DFT results

Q: What does DFT-r2SCAN give for m-zirconia?
A: The average Zr-site bond length (7 nearest neighbors) is 2.162 Å.